Q: What does optB88-vdW//r2SCAN+rVV10 give for the reaction Ru(C6H6)(chd) → Ru(chd)* + C6H6* (Ru(C6H6)(chd) = (benzene)(1,3-cyclohexadiene)ruthenium) at a full inhibitor layer of (dimethylamino)trimethylsilane (bound by SiMe3(NMe2) → SiC5H14N* + ½ H2; 1.9 per nm²) on pristine Ru(0001) (in-plane cell area 1.57 nm²) (remark: not checked against measurements; from a constrained structure, not a true saddle; the inhibitors move aside, over an unknown barrier; the top may be a constrained point on the way into the layer)?
A: The transition-state energy (relative to the separated reactants) is 0.19 eV and the shift of the transition-state energy by the inhibitor (inhibited less uninhibited surface, each at its best site) is 2.58 eV.

Q: What does r2SCAN on r2SCAN+rVV10 geometries give for the reaction Si-O + H2O → Si-OH + H-O of one molecule with one Si-O bond in HfSiO4 (amorphous) (one site picked for a low-lying product, d(Si–O) = 1.68 Å, ∠Si–O–Si = 130°, attacked Si bound to 4 O, leaving O to 2 Si) (remark: barely checked against measurements; a learned potential made the glass; other bonds change too; probably about 0.2 eV too low, to judge by coupled cluster on molecules; the search is unsure in glasses with a metal)?
A: The transition-state energy (relative to the free gas and the empty glass) is 2.12 eV.

Task: estimate the rev-vdW-DF2//r2SCAN+rVV10 result for the reaction O-H* + Mo(cht)(CO)3 → O-Mo(CO)3(cht·H)* (Mo(cht)(CO)3 = tricarbonyl(cycloheptatriene)molybdenum) at a full inhibitor layer of bis(dimethylamino)dimethylsilane (bound by SiMe2(NMe2)2 + H* → SiC4H12N* + C2H7N; 2.1 per nm²) on non-crystalline SiO2 with 4.1 surface OH groups per square nanometer (in-plane cell area 1.45 nm²) (remark: not checked against measurements; one patch of a glass that a learned potential made; the slab has a lower form).
Answer: transition-state energy (relative to the separated reactants) 1.10 eV, activation barrier (from the adsorbed state) 1.88 eV, shift of the transition-state energy by the inhibitor (inhibited less uninhibited surface, each at its best site) 1.06 eV and reaction energy (from the separated reactants to the adsorbed products) 0.51 eV

Task: estimate the optB88-vdW//r2SCAN+rVV10 result for the reaction [C6H6N]* + MoO2Cl2 → Cl* + [C6H6N]MoO2Cl at a full inhibitor layer of aniline (bound by aniline + OH* → C6H6N* + H2O; 4.3 per nm²), less one molecule per cell, on amorphous InGaZnO4 with 6.9 OH per nm² (1.16 nm² cell) (remark: not checked against measurements; an unconfirmed saddle; one patch of a glass that a learned potential made; the slab has a lower form).
Answer: transition-state energy (relative to the separated reactants) -0.20 eV and activation barrier (from the adsorbed state) 0.90 eV

Q: What does HSE06-D3(BJ)//r2SCAN+rVV10 give for the reaction Mo(cht)(CO)3 → Mo(cht)(CO)2* + CO (Mo(cht)(CO)3 = tricarbonyl(cycloheptatriene)molybdenum) at a full inhibitor layer of acetylacetone (enol) (bound by Hacac + OH* → C5H7O2* + H2O; 3.6 per nm²) on non-crystalline Al2O3 with 7.2 surface OH groups per square nanometer (in-plane cell area 1.11 nm²) (remark: not checked against measurements; a surface atom is drawn up, over an unknown barrier; an unconfirmed saddle; one patch of a glass that a learned potential made; the slab has a lower form)?
A: The transition-state energy (relative to the separated reactants) is 2.12 eV, the activation barrier (from the adsorbed state) is 2.83 eV and the shift of the transition-state energy by the inhibitor (inhibited less uninhibited surface, each at its best site) is 1.85 eV.

Q: What does rev-vdW-DF2//r2SCAN+rVV10 give for the reaction Mo(MeCp)(CO)2(NO) → O* + C8H7MoNO2* (Mo(MeCp)(CO)2(NO) = dicarbonyl(methylcyclopentadienyl)(nitrosyl)molybdenum) at a full inhibitor layer of acetic acid (bound by AcOH → C2H3O2* + ½ H2; 5.6 per nm²) on clean TiN(100) surface (in-plane cell area 1.78 nm²) (remark: not checked against measurements; the top may be a constrained point on the way into the layer)?
A: The transition-state energy (relative to the separated reactants) is 3.57 eV and the shift of the transition-state energy by the inhibitor (inhibited less uninhibited surface, each at its best site) is 5.33 eV.

Q: What does r2SCAN on r2SCAN+rVV10 geometries give for the reaction Si-N + H2O → Si-OH + H-N of one molecule with one Si-N bond in amorphous Si40O40N18C10H14 cell representing SiOCN with 11 at.% H (at a representative 1.73 Å Si–N bond, attacked Si coordinated by 2 O, 1 N and 1 C, leaving N by 3 Si at 116° and 118° to the bond) (remark: barely checked against measurements; the glass is a bond-switching model; probably about 0.2 eV too low, to judge by coupled cluster on molecules; the attacked bond doesn't fully break; a higher saddle may lie on the way)?
A: The transition-state energy (relative to the free gas and the empty glass) is 1.73 eV and the activation barrier (from the molecule's lowest state beside the bond) is 2.15 eV.

Task: estimate the optB88-vdW//r2SCAN+rVV10 result for the reaction O-H* + Mo(C6H6)2 → O-Mo(C6H6)(C6H6·H)* on β-Si3N4(0001) with 6.0 OH and 6.0 NH per nm² (1.50 nm² cell) (remark: r2SCAN+rVV10 missed its lab check on barriers; a lower path may exist; a structure isn't fully relaxed; the slab has a lower form).
Answer: transition-state energy (relative to the separated reactants) 0.61 eV

Task: estimate the rev-vdW-DF2//r2SCAN+rVV10 result for the reaction [C4H10O3P]H* + Hf(NMe2)4 → [C4H10O3P]Hf(NMe2)3* + HNMe2 (Hf(NMe2)4 = tetrakis(dimethylamido)hafnium) at a full inhibitor layer of butylphosphonic acid (bound by BuPO3H2 → PC4H10O3* + ½ H2; 5.4 per nm²) on pristine W(110) (in-plane cell area 1.48 nm²) (remark: not checked against measurements; from a constrained structure, not a true saddle).
Answer: transition-state energy (relative to the separated reactants) 4.72 eV and activation barrier (from the adsorbed state) 5.36 eV

Q: What does optB88-vdW//r2SCAN+rVV10 give for the reaction O-[C4H12NSi]* + Hf(MeCp)2Me(OMe) → O-Hf(MeCp)2(OMe)* + [C4H12NSi]Me (Hf(MeCp)2Me(OMe) = methoxo(methyl)bis(methylcyclopentadienyl)hafnium) at a full inhibitor layer of bis(dimethylamino)dimethylsilane (bound by SiMe2(NMe2)2 + H* → SiC4H12N* + C2H7N; 1.7 per nm²) on non-crystalline HfO2 with 6.7 surface OH groups per square nanometer (in-plane cell area 1.19 nm²) (remark: not checked against measurements; from a constrained structure, not a true saddle; one patch of a glass that a learned potential made; other bonds change too)?
A: The transition-state energy (relative to the separated reactants) is 2.96 eV and the activation barrier (from the adsorbed state) is 3.93 eV.

Q: What does r2SCAN on r2SCAN+rVV10 geometries give for the reaction Si-H + H2S → Si-SH + H2 of one molecule with one Si-H bond in hydrogenated amorphous silicon nitride (SiN:H) with 20% H (modelled as Si44N62H26) (at one 1.47 Å bond picked as typical, with the attacked Si bonded to 1 H and 3 N, and the leaving H to 1 Si) (remark: barely checked against measurements; the glass is a bond-switching model; other bonds change too; probably about 0.2 eV too low, to judge by coupled cluster on molecules; leaves out any barrier to the bond's final parting)?
A: The transition-state energy (relative to the free gas and the empty glass) is 2.37 eV and the activation barrier (from the molecule's lowest state beside the bond) is 1.65 eV.

Task: estimate the PBE0-D3(BJ) on r2SCAN+rVV10 geometries result for the reaction Si-N + HF → Si-F + H-N of one molecule with one Si-N bond in Si2N2O (amorphous) (for a single 1.73 Å bond selected for its low transition-state energy, attacked Si coordinated by 3 O and 1 N, leaving N by 3 Si at 116° and 123° to that bond) (remark: barely checked against measurements; a learned potential made the glass; other bonds change too; probably about 0.2 eV too low, to judge by coupled cluster on molecules; the highest of 2 saddles; the attacked bond doesn't fully break).
Answer: transition-state energy (relative to the free gas and the empty glass) 0.20 eV and activation barrier (from the molecule's lowest state beside the bond) 0.37 eV

Q: What does rev-vdW-DF2 on r2SCAN+rVV10 geometries give for the reaction Si-O + H2O → Si-OH + H-O of one molecule with one Si-O bond in La2Si2O7 (amorphous) (at a representative 1.59 Å Si–O bond, with the attacked Si coordinated by 4 O, and the leaving O by 1 Si and 2 La at 95° and 119° to that bond) (remark: barely checked against measurements; a learned potential made the glass; other bonds change too; probably about 0.2 eV too low, to judge by coupled cluster on molecules; the search is unsure in glasses with a metal; the attacked bond doesn't fully break)?
A: The transition-state energy (relative to the free gas and the empty glass) is 1.08 eV and the activation barrier (from the molecule's lowest state beside the bond) is 0.86 eV.

Q: What does optB88-vdW//r2SCAN+rVV10 give for the reaction Mo(PhEt)2 → C16H19Mo* + H* (by C-H scission; Mo(PhEt)2 = bis(ethylbenzene)molybdenum) at a full inhibitor layer of bis(dimethylamino)dimethylsilane (bound by SiMe2(NMe2)2 → SiC6H17N2* + ½ H2; 2.0 per nm²) on pristine Mo(110) (in-plane cell area 1.54 nm²) (remark: not checked against measurements; a structure isn't fully relaxed; the inhibitors move aside, over an unknown barrier)?
A: The transition-state energy (relative to the separated reactants) is 0.52 eV, the shift of the transition-state energy by the inhibitor (inhibited less uninhibited surface, each at its best site) is 3.38 eV and the reaction energy (from the separated reactants to the adsorbed products) is -0.50 eV.

Task: estimate the PBE0-D3(BJ) on r2SCAN+rVV10 geometries result for the reaction Si-Si + H2O → Si-OH + H-Si of one molecule with one Si-Si bond in hydrogenated a-SiC containing 42 atom % H (Si40C44H60 supercell) (representative site, bond length 2.41 Å, first shell of attacked Si: 3 C + 1 Si, first shell of leaving Si: 3 C + 1 Si at 100°, 104°, 118° to the bond) (remark: barely checked against measurements; the glass is a bond-switching model; probably about 0.2 eV too low, to judge by coupled cluster on molecules; the highest of 2 saddles).
Answer: transition-state energy (relative to the free gas and the empty glass) 2.79 eV and activation barrier (from the molecule's lowest state beside the bond) 2.82 eV

Q: What does rev-vdW-DF2//r2SCAN+rVV10 give for the reaction CHO2* + H2O → HCOOH + OH* at a full inhibitor layer of HCOOH (bound by HCOOH → CHO2* + ½ H2; 6.7 per nm²) on pristine Cu(111) (in-plane cell area 1.48 nm²) (remark: r2SCAN+rVV10 missed its lab check on layers' densities and losses)?
A: The transition-state energy (relative to the separated reactants) is -0.18 eV, the reaction energy (from the separated reactants to the adsorbed products) is -0.19 eV, the reaction energy (from the separated reactants to the separated products) is 0.16 eV and the desorption energy of the gaseous product is 0.35 eV.

Q: What does optB88-vdW//r2SCAN+rVV10 give for the reaction Si-H* + Hf(NMe2)4 → Si-Hf(NMe2)3* + HNMe2 (Hf(NMe2)4 = tetrakis(dimethylamido)hafnium) at a full inhibitor layer of butylphosphonic acid (bound by BuPO3H2 + H* → PC4H10O3* + H2; 5.1 per nm²), less one molecule per cell, on H-terminated Si(100)-(2×1), one H per surface dimer atom (in-plane cell area 1.18 nm²) (remark: not checked against measurements; a structure isn't fully relaxed; a surface atom is drawn up, over an unknown barrier; from a constrained structure, not a true saddle; its electronic state is in doubt; other bonds change too)?
A: The transition-state energy (relative to the separated reactants) is 5.78 eV and the activation barrier (from the adsorbed state) is 6.75 eV.

Task: estimate the rev-vdW-DF2//r2SCAN+rVV10 result for the reaction Mo(NMe2)4 → Mo(NMe2)3* + NMe2* (with further changes of bonds; Mo(NMe2)4 = tetrakis(dimethylamido)molybdenum) on Co native oxide surface model: wurtzite CoO(0001), 5.7 OH/nm², all bridging (in-plane cell area 1.40 nm²) (remark: r2SCAN+rVV10 missed its lab check on barriers; this method nearly closes the oxide's gap).
Answer: transition-state energy (relative to the separated reactants) -1.51 eV

Task: estimate the rev-vdW-DF2//r2SCAN+rVV10 result for the reaction aniline → NHPh* + H* (by N-H scission) on hydroxylated monoclinic ZrO2(-111), with 4.5 bridging OH per nm² (1.33 nm² cell) (remark: r2SCAN+rVV10 missed its lab check on barriers).
Answer: transition-state energy (relative to the separated reactants) -0.56 eV